r2SCAN run on a-InGaZnO4 (cooling rate 270 K/ps), In atom (bonded to 6 O at 2.02 to 2.37 Å), quenched structure 3, no defects (remark: such values missed their lab check, which had only other elements; a learned potential made the glass) finished: ¹¹⁵In C_Q = -229 MHz, electric-field-gradient (EFG) asymmetry η = 0.31